Simulation summary

Task: estimate the HSE result for interstitial N in InGaZnO4 (P2/m) (Ga and Zn ordered in rows, charge +2, spin 1/2, about Cs symmetry, nucleus: Ga with 5 O at 1.83 to 2.09 Å, 2.47 Å from the atom with the most spin).
Answer: Voronoi spin population of the atom -0.001 electrons, s-orbital spin population in the atom's PAW sphere -0.001 electrons, Np↑ − Np↓ in the atom's PAW sphere -0.001 electrons and d-orbital spin population in the atom's PAW sphere 0.001 electrons

Q: What does r2SCAN+rVV10 give for an antiparallel bilayer of SnSe2 in AbC AcB stacking (sites lettered from the bottom, anions in capitals, doped by two symmetric gates, carriers at 300 K, atoms held fixed) (remark: not checked against measurements; rough if the carriers fill a light pocket)?
A: The Fermi-level offset EF − Ev at a p-type sheet carrier concentration of 3×10¹³ cm⁻² is 0 meV, the Fermi-level offset EF − Ev at a p-type sheet carrier concentration of 1×10¹³ cm⁻² is 36 meV, the Fermi-level offset EF − Ev at a p-type sheet carrier concentration of 0.3×10¹³ cm⁻² is 70 meV, the EF relative to the CBM (ns = 0.3×10¹³ cm⁻²) is -35 meV, the EF relative to the CBM (ns = 1×10¹³ cm⁻²) is 6 meV and the EF relative to the CBM (ns = 3×10¹³ cm⁻²) is 65 meV.

Q: What does harmonic transition-state theory on rev-vdW-DF2 give for MoO(OH)Cl2* + H* → MoOCl2* + H2O* on Si-terminated Mo3Si(110) (remark: this method missed its lab check on barriers; a lower path, on which other bonds change too, may exist; only an estimate, as no saddle converged)?
A: The log10 k_fwd (s⁻¹ per site, unit coverages) at 200 °C is -3.9, the log10 k_fwd (s⁻¹ per site, unit coverages) at 300 °C is -0.7, the log10 k_fwd (s⁻¹ per site, unit coverages) at 400 °C is 1.4 and the log₁₀(k_−1/s⁻¹), reverse step, per site with θ = 1 for each reacting adsorbate, T = 300 °C is 1.3.

Q: What does transition-state theory on optB88-vdW//r2SCAN+rVV10 give for the reaction MoCl4* + H2 → MoHCl3* + HCl on methylated amorphous SiO2 model of SiOCH (2.8 × 10¹⁴ Si-CH3/cm², 1.4 × 10¹⁴ OH/cm²) following chemisorption by O-H* + MoCl5 → O-MoCl4* + HCl (1.45 nm² slab cell, gas phase at 10 Pa) (remark: not checked against measurements; from a constrained structure, not a true saddle; one patch of a glass that a learned potential made; the reference surface relaxed to a lower form; the slab may have a lower form; with estimated vibrations)?
A: The log₁₀ of the net reaction rate per surface site (s⁻¹) at 150 °C, side reactions ignored is -6.3, the log₁₀ of the net reaction rate per surface site (s⁻¹) at 250 °C, side reactions ignored is -4.3, the log₁₀ of the net reaction rate per surface site (s⁻¹) at 350 °C, side reactions ignored is -2.9 and the log₁₀ of the net reaction rate per surface site (s⁻¹) at 450 °C, side reactions ignored is -1.9.

Task: estimate the LAK ΔSCF on r2SCAN geometries result for a Zn atom (neighbours O at 1.88, 1.92 and 1.95 Å; H at 1.67 Å; nearest metal Zn at 2.96 Å; 1.67 Å from the defect) at interstitial H (charge -1; as H on metal; nearest metals Zn at 1.7 Å, In at 1.8 Å, In at 3.1 Å, Zn at 3.1 Å and In at 3.3 Å) in amorphous In-Zn oxide (In:Zn = 1:1) (remark: not checked against measurements; a learned potential made the glass; usually not the lowest form at this charge; includes a lasting rearrangement of the glass; without the cell's charged background, about 0.2 eV higher per unit of positive charge).
Answer: Zn 2p core-level binding energy shift relative to the Zn average in the defect-free film -0.32 eV

Task: estimate the scalar-relativistic LDA result for an isolated pair of neutral Co and Mo atoms (lowest electronic state found, relative to the separate atoms) (remark: not checked against measurements).
Answer: E_int at R = 2 Å -3.478 eV

Task: estimate the ωB97M-V//r2SCAN+rVV10 with a CCSD(T) cluster correction result for the reaction SiH3* → SiH* + H2(g) (elimination from an adsorbed fragment; the group's H leaves with one of its own H atoms) at two bonded surface atoms (Ge-SiH3 and Ge-H) on otherwise H-terminated Ge(110) (A = 1.36 nm² per surface cell) (remark: not checked against measurements; the saddle covers only part of the step).
Answer: forward activation energy 2.34 eV and activation energy of the reverse reaction starting from the adsorbed products 0.18 eV

Task: estimate the PBE0-D3(BJ) on r2SCAN+rVV10 geometries result for one Ne atom in OSG (SiCOH) with one methyl group per three Si atoms (modeled as Si30C10O55H30) (one amorphous cell, at the diffusion path's bottleneck, nearest atom 2.1 Å from its center in the gas-free matrix, minimum penetrant–matrix distance Ne–H 2.25 Å) (remark: not checked against measurements; the glass is a bond-switching model).
Answer: Ea for permeation (highest transition state on the easiest route through the glass vs. the free gas) 0.23 eV and diffusion activation energy ED (maximum along the most favourable pathway through the glass, measured from the most stable site) 0.31 eV

Q: What does RPBE//rev-vdW-DF2 give for the dissociation of adsorbed IrCl3 into adsorbed IrCl2 and Cl on Ir(111) (remark: it probably has a faster way to split)?
A: The activation energy from the adsorbed reactant is 0.43 eV and the ETS − E(gas-phase reactant) is -2.62 eV.

Task: estimate the ωB97M-V//ωB97X-D3(BJ) result for gaseous AlMe(NEtMe)⁺ (cation of: (ethylmethylamido)(methyl)aluminium).
Answer: spin multiplicity of the ground state 1

Q: What does harmonic free energies on optB88-vdW//rev-vdW-DF2 give for an adlayer of PF3 on Si-terminated Mo5Si3(110) (1.01 nm² cell) (remark: not checked against measurements; rough, and ignores reactions)?
A: The coverage in equilibrium with 10 Pa of PF3 at 200 °C is 0.0 per nm², the coverage in equilibrium with 10 Pa of PF3 at 300 °C is 0.0 per nm² and the coverage in equilibrium with 10 Pa of PF3 at 400 °C is 0.0 per nm².

Q: What does GGA-PBEsol give for polar orthorhombic (Pca21) Hf0.5Zr0.5O2 with Lu on 6.25% of the cation sites and compensating vacancies on 1.56% of the O sites ((111) film at -2% biaxial strain, one quasi-random Hf15Zr15Lu2O63 cell, single domain, axis 1 the long one and 3 along the polarization as counted from fluorite) (remark: not checked against measurements)?
A: The second-order elastic constant C11 is 401 GPa, the second-order elastic constant C22 is 389 GPa, the second-order elastic constant C33 is 381 GPa, the second-order elastic constant C23 is 138 GPa, the second-order elastic constant C13 is 140 GPa and the second-order elastic constant C12 is 176 GPa.

Q: What does r2SCAN+rVV10//rev-vdW-DF2 give for Mo(111) with adsorbed AlBr (remark: the same calculation in rev-vdW-DF2 missed its lab check; some starts fell apart, so it may be short-lived)?
A: The Ead (negative = bound) is -4.26 eV and the E_form (ref. Al(s), HBr(g), H2(g)) is -3.51 eV.

Q: What does r²SCAN give for the O–H complex (O(i)–H(i)) in baddeleyite (ZrO2) (charge +1, at a 3-fold site of O, C1 symmetry, local vibrational mode: the 2nd highest of 3, shared by the defect's O and H) (remark: its lab check passed, but had no case like this)?
A: The ω_harm is 901 cm-1, the ω_harm (defect H → D) is 900 cm-1, the ω_harm (¹⁶O→¹⁸O at defect O) is 875 cm-1 and the harmonic vibrational frequency with one ¹⁶O atom 1.48 Å from the defect's O replaced by ¹⁸O is 875 cm-1.

Task: estimate the r2SCAN-D4//ωB97X-D3(BJ) result for the gas-phase dissociative electron attachment e⁻ + MoO(OMe)2 → MoO(OMe)⁻ + OCH3 (remark: not checked against measurements; a ground state's spin is unsure).
Answer: thermochemical threshold Eth(0 K) 2.88 eV

Task: estimate the r²SCAN result for an In atom (bonded to 5 O; to 6 O without the defect; 2.97 Å from the defect) at an O vacancy (charge +2; the missing O was bonded to 4 In; nearest metals In at 2.0 Å, In at 2.2 Å, In at 2.3 Å, In at 3.0 Å and Ga at 3.2 Å) in amorphous In-Ga mixed oxide with a molar In-to-Ga ratio of 3:1 (remark: not checked against measurements; a learned potential made the glass; without the cell's charged background, about 0.2 eV higher per unit of positive charge; with the core hole its sign may differ).
Answer: initial-state chemical shift of the In 1s binding energy from its mean in the defect-free film 0.23 eV and defect-induced initial-state shift in the In 1s binding energy of the same atom 0.27 eV

Q: What does r2SCAN+rVV10 give for Si-doped polar orthorhombic HfO2 (Pca2₁) with Si on 6.25% of cation sites (-2% biaxially strained (001) film, disorder represented by a single Hf30Si2O64 SQS, concerted polarization flip via Pbcm as the oxygens pass between cations from one side of their plane to the other) (remark: not checked against measurements)?
A: The energy barrier to polarisation reversal, ΔEb is 155.2 meV per formula unit, the energy of the polarization-reversed state with respect to the starting state, for a fixed dopant arrangement is 0.4 meV per formula unit and the Psp (half the switching charge along c) is 76.8 μC/cm2.

Task: estimate the ωB97M-V/C-PCM//B3LYP-D4 result for H2O2-driven In–As bond oxidation involving H3O⁺ in aqueous medium for a cluster mimicking InAs (In(OH)2(H2O)-AsH2) (stepwise oxidation by 1 molar preassociated etchant with 3 added explicit waters) (remark: this method missed its lab check; the vibrations don't confirm a saddle; includes the metal's uptake of water; the metal may hold too few waters).
Answer: Gibbs free energy change at 25 °C on going from the separated reactants to transition state 4 (breaking of the In-As bond) -314.5 kJ mol⁻¹

Task: estimate the rev-vdW-DF2 result for the elementary step SiClF3* → SiF3* + Cl* on the Ni-terminated (100) surface of δ-Ni2Si (axes b < a < c).
Answer: breaking Si-Cl bond distance at the TS 2.15 angstrom, magnitude of the TS imaginary frequency with the slab atoms held fixed 61 cm-1, net adsorbate charge at the transition state from Bader analysis -0.26 e and ZPE(TS) − ZPE(reactant state) -0.03 eV

Task: estimate the RPBE//rev-vdW-DF2 result for the reaction AlH3(N(CH3)3)* → AlH3* + N(CH3)3* on Al-terminated θ-CuAl2(001) precovered with 15.7 Al per nm² (in-plane cell area 1.46 nm²) (remark: the barrier may be too high, as the path starts above the reactants' lowest state; only an estimate, as no saddle converged).
Answer: activation energy from the adsorbed reactant 0.71 eV, ETS − E(gas-phase reactant) 0.32 eV and transition-state energy relative to that on the clean surface, both referenced to the gas phase 0.63 eV

Q: What does rev-vdW-DF2 give for adsorbed CO on bare Rh(111) (coverage 1.01 × 10¹⁴ cm⁻², molecular state) (remark: the same calculation in r2SCAN+rVV10 missed its lab check)?
A: The energy of adsorption, negative when adsorption is favorable is -2.08 eV.

Task: estimate the r2SCAN+rVV10 result for an F atom (bonded to Si of the surface; F-surface Si 1.60 Å) of reacted NF3 (split into N (on Si) and 3 × F (on Si)) on bare Si(100), with buckled dimers (p(2×2)) (coverage 0.85 per nm²) (remark: other products may be lower).
Answer: vertical distance above the highest heavy atom of the adsorbate-free surface 1.1 angstrom

Q: What does DFT-LDA give for Hf0.5Zr0.5O2:(Lu,Ta) in the polar Pca2₁ phase, on 3.12% and 3.12% of cation sites respectively (zero stress, one Hf15Zr15LuTaO64 SQS supercell, coherent switching, oxygen moving across the cation planes, Pbcm pathway) (remark: the same calculation in r2SCAN+rVV10 missed its lab check; real films switch at far lower fields)?
A: The theoretical intrinsic coercivity from the steepest slope of the polarization-reversal path, forward is 17.7 MV/cm and the Ec (intrinsic, max. path slope, backward) is 18.4 MV/cm.

Q: What does r²SCAN give for an O atom (bonded to 1 In, 1 Ga and 2 Zn; 3.04 Å from the defect) at an O vacancy holding one H (charge -1; as H on metal; the missing O was bonded to 1 In, 2 Ga and 1 Zn; nearest metals Ga at 1.3 Å, In at 1.7 Å, Zn at 2.7 Å, Ga at 3.1 Å and Zn at 3.3 Å) in amorphous In-Ga-Zn oxide (In:Ga:Zn = 2:1:3) (remark: such values missed their lab check; a learned potential made the glass; metals trap two of the electrons, and in HSE06 such forms are almost never as stable as charge +1; the sign means little, as η is near 1)?
A: The C_Q(¹⁷O) is -2.85 MHz and the quadrupolar asymmetry parameter ηQ is 0.92.